Computed values

When Si-terminated TiSi(210) (lattice constants b < c < a) with adsorbed CH2 is calculated with rev-vdW-DF2, the d_min(C–Si), adsorbate C to surface Si is 1.89 Å, the d_min(C–Ti), adsorbate C to surface Ti is 2.18 Å and the longest carbon-hydrogen bond length in the adsorbate is 1.12 Å.
We ran r²SCAN+rVV10 on a 5-atom Mo cluster on Cu(100) (remark: this method missed its lab check; reactions weren't searched for, so a lower one may exist) and found that its ΔE (surface-bond-breaking vs lowest-energy intact configuration) is -0.88 eV.
When the reaction SiH2Cl2(g) → SiHCl2* + H* (dissociative adsorption) at the two atoms of one dimer (bare Si and bare Si) on clean Si(001)-2×1, with one P atom in the nearest like top site that isn't bonded to the site (2.36 nm² cell) is calculated with r²SCAN+rVV10, the d(Si–Si) at the TS (bond formed) is 2.88 Å, the transition-state interatomic distance of the H–Si bond made in the reaction is 1.66 Å, the R(Si-H) in the transition-state geometry, bond broken is 1.62 Å and the lower bound on the imaginary mode frequency at the first-order saddle point is 92 cm⁻¹.
We ran r²SCAN-D4//ωB97X-D3(BJ) on gaseous InMe(AsH3) (name: (arsine)(methyl)indium) (remark: not checked against measurements; more diffuse functions might bind the anion more) and found that its AEA is 0.35 eV and its anion VDE is 0.40 eV.
When Cr at an interstitial site (Cr_i) in hafnium zirconate (Cmmm, #65) is calculated with HSE06 (remark: a lower state may be missing; this method missed its lab check on levels), the ZPL for capture of a valence-band hole (initial charge state +2) is 3.60 eV, the Franck–Condon shift for hole capture at charge +2 is 1.15 eV, the mean phonon energy of the q → q + 1 hole-capture transition with q = +2 is 63 meV, the lower bound to the Huang-Rhys S factor for hole capture at a centre in charge state +2 is 18.4, the classical energy barrier for hole capture by multiphonon emission at charge +2 is 1.29 eV and the luminescence band maximum for radiative capture of a hole by the defect with charge +2 is 2.44 eV.
When the reaction [C2H3O2]* + CoCp2 → C5H5* + [C2H3O2]Co(C5H5) (CoCp2 = bis(cyclopentadienyl)cobalt) at a full inhibitor layer of acetic acid (bound by AcOH + OH* → C2H3O2* + H2O; 3.4 per nm²) on amorphous SiO2 film surface with an areal OH density of 4.1/nm² (1.45 nm² supercell) is calculated with rev-vdW-DF2//r²SCAN+rVV10 (remark: not checked against measurements; one patch of a glass that a learned potential made; the slab has a lower form), the reaction energy to the adsorbed products, relative to the separated reactants is 0.91 eV and the overall energy change of reaction from isolated reactants to isolated products is 1.33 eV.
We ran scalar-relativistic r²SCAN on the arsenic–zirconium neutral-atom pair in isolation (positive sign corresponds to δ+ on Zr, lowest electronic state obtained) and found that its dipole moment at a separation of 2.2 Å is 5.10 D.
We ran optB88-vdW//r²SCAN+rVV10 on the reaction Ru(dmpd)2 → C14H21Ru* + H* (by C-H scission; Ru(dmpd)2 = bis(2,4-dimethylpentadienyl)ruthenium) at a full inhibitor layer of butanethiol (bound by BuSH → C4H9S* + ½ H2; 5.7 per nm²), less one molecule per cell, on Ru(0001) (clean surface) (1.57 nm² supercell) (remark: not checked against measurements; an unconfirmed saddle) and found that its transition-state energy relative to the separated reactants is 2.23 eV, its transition-state energy relative to the adsorbed state is 3.10 eV and its increase in TS energy caused by the inhibitor, relative to the uninhibited surface, each at its best site is 4.83 eV.
When H at an interstitial site (H_i) in zinc-blende boron monoarsenide (charge state q = 0, spin S = 1/2) is calculated with HSE06 (remark: from a small supercell, whose images affect the defect strongly; rough, as an atom is too loosely held to be harmonic), the radial force constant of the shortest H–B pair is 14.9 eV/Å², the radial force constant of the shortest H–As pair is 3.1 eV/Å² and the H–As stretching force constant for the 2nd to 4th nearest As atoms is 1.4 eV/Å².
We ran r2SCAN on one excess Cu atom in hydrogenated a-SiCN at 39 at.% H (q = +2, midgap Fermi level, mean over the most stable site in each supercell) (remark: not checked against measurements; the glass is a bond-switching model; an electronic state is unsure; the glass settled further in some cells) and found that its formation energy in the Cu-rich limit (bulk Cu reference) is 4.62 eV and its E_sol vs. isolated Cu atom is 0.72 eV.
We ran HSE06 on r²SCAN geometries on an O atom (bonded to 3 In and 1 Zn; 3.33 Å from the defect) at an O vacancy (charge +2; the missing O was bonded to 4 In; nearest metals In at 2.4 Å, In at 2.4 Å, In at 2.5 Å, In at 2.7 Å and Zn at 3.0 Å) in amorphous In-Zn mixed oxide with a molar In-to-Zn ratio of 1:2 (remark: such values missed their lab check; a learned potential made the glass; the structure isn't a minimum in HSE06) and found that its ¹⁷O C_Q is 2.31 MHz.
When wurtzite GaN alloyed with Be and Sn at 16.7% and 16.7% of the cation sites, respectively (stress-free, Ga32Be8Sn8N48 SQS supercell, one configuration, monodomain) is calculated with PBEsol (remark: the same calculation in r2SCAN+rVV10 missed its lab check), the piezoelectric strain constant d33 is 3.5 pm/V, the piezoelectric strain constant d31 is -1.7 pm/V, the piezoelectric strain constant d15 is -3.3 pm/V and the piezoelectric strain coefficient d33,f of a laterally clamped film, along c is 2.52 pm/V.
We ran r²SCAN+rVV10 on the ligand transfer F* + TiCl4 → Cl* + TiFCl3, which hands Cl to a top Ga atom (originally bonded to 5 F) on fivefold site on the (01-12) surface of GaF3 (2.01 nm² surface cell) (remark: this method missed its lab check on barriers; no saddle was found; the ligand ends on another atom) and found that its intrinsic barrier from the adsorbed state is 1.25 eV and its max_(i<j) (Ej − Ei) along the reaction path, including desorption is 1.25 eV.
When CH2 adsorbed on monolayer MoS2 (freestanding) (non-dissociative adsorption, θ = 0.72 nm⁻²) is calculated with RPBE-D3//r²SCAN+rVV10 (remark: not checked against measurements), the adsorption energy (negative if bound) is -1.92 eV.
When surface decomposition of SiClCH3* to SiCH3* + Cl* on the Si termination of CoSi2(111) is calculated with RPBE//rev-vdW-DF2, the Ea from the adsorbed reactant is 0.77 eV.
When the band of the bend of OH bonded to two Hf (the higher in wavenumber of 2 such; 3 modes per cell) at the reacting site before the step O-H* + HfI4 → O-HfI3* + HI on hydroxylated monoclinic HfO2(-111), with 2.3 terminal OH and 2.3 bridging OH per nm² (1.3 nm² cell) is calculated with PBEsol (remark: not checked against measurements; rough, from few k-points), the IR band intensity per simulation cell (sum over both field directions parallel to the surface) is 350 km/mol.
We ran harmonic transition-state theory on rev-vdW-DF2 on the reaction MoOI2* → MoI2* + O* on Mo(111) (remark: this method missed its lab check on barriers; a bond is so stretched that an adsorbate may be little more than its pieces) and found that its decadic logarithm of the forward rate coefficient in s⁻¹ at 200 °C is 5.7, its decadic logarithm of the forward rate coefficient in s⁻¹ at 300 °C is 7.0 and its decadic logarithm of the forward rate coefficient in s⁻¹ at 400 °C is 7.9.
We ran PBE0-D4//rev-vdW-DF2 on the sublimation 1/2 In2(C8H18As)2(Et)4(s) → InAsC12H28(g) (C8H18As has SMILES CC(C)(C)[As-]C(C)(C)C) (P2/c phase, molecular solid, 2 formula units in each primitive cell) (remark: the same calculation in rev-vdW-DF2 missed its lab check on differences between like compounds) and found that its ΔE_sub (static, no vibrations) is 164.8 kJ mol⁻¹ and its estimated sublimation enthalpy ΔH_sub at 298 K (static ΔE_sub − 2RT) is 159.9 kJ mol⁻¹.
When 9R elemental lithium is calculated with PBEsol, the hexagonal lattice constant a is 3.057 Å and the c (hexagonal axes) is 22.479 Å.
When an O vacancy near the interface of amorphous SiO2 on amorphous InGaZnO4 (model 2) (3.4 Å into the amorphous InGaZnO4 from interface 2, total charge +2, reaction: H in the O vacancy + H on a nearby anion → the vacancy + H2) is calculated with HSE06 + transition-state theory with a kT/h prefactor (remark: one path at one site in one model; more than one step, with one saddle converged; not checked against measurements), the lg(kf/s⁻¹), ZPE-corrected, at 125 °C is -7.9 and the lg(kf/s⁻¹), ZPE-corrected, at 400 °C is 0.8.
When an O atom (bonded to 2 In and 1 Ga; 3.50 Å from the defect) at interstitial H (charge -1; as a hydroxyl; nearest metals Zn at 2.3 Å, Ga at 2.3 Å, Ga at 2.5 Å, Ga at 2.6 Å and Zn at 2.9 Å) in amorphous InGaZnO4 is calculated with r2SCAN (remark: not checked against measurements; a learned potential made the glass; it may ionize in a larger cell; metals trap two of the electrons, and in HSE06 such forms are almost never as stable as charge +1; without the cell's charged background, about 0.2 eV higher per unit of positive charge; with the core hole its sign may differ), the initial-state O 1s core-level binding energy shift relative to the O average in the defect-free film is -0.30 eV and the ΔEB(O 1s, initial state) with respect to the same site in the defect-free cell is -0.32 eV.
When an O atom (bonded to 1 In, 1 Ga and 1 Zn; 3.04 Å from the defect) at an O vacancy holding one H (charge +1; as H on metal; the missing O was bonded to 2 In, 1 Ga and 1 Zn; nearest metals Ga at 2.0 Å, In at 2.3 Å, In at 2.5 Å, Zn at 2.5 Å and In at 3.4 Å) in amorphous InGaZnO_x (In/Ga/Zn molar ratio 5/1/3) is calculated with LAK on r²SCAN geometries (remark: such values missed their lab check; a learned potential made the glass; the sign means little, as η is near 1), the ¹⁷O C_Q is 5.28 MHz.
When the gas-phase reaction [Be(OH)2]2 → 2 Be(OH)2 is calculated with ωB97M(2)//PBE0-D3(BJ) (remark: not checked against measurements), the heat of dissociation at 298 K is 212.3 kJ mol⁻¹.
We ran HSE06 on r²SCAN geometries on an H atom (neighbours Ga at 1.66 Å (which has 3 O), In at 1.97 Å (5 O); nearest O at 2.61 and 2.69 Å) at an O vacancy holding one H (charge +1; as H on metal; the missing O was bonded to 2 In and 1 Ga; nearest metals Ga at 1.9 Å, In at 2.2 Å, In at 2.4 Å, Ga at 3.0 Å and Ga at 3.4 Å) in amorphous In-Ga oxide (In:Ga = 1:2) (remark: such values missed their lab check, which had only other elements; a learned potential made the glass) and found that its ²H quadrupole coupling C_Q (eQV_zz/h) is 0.071 MHz and its asymmetry parameter of the nuclear quadrupole interaction is 0.27.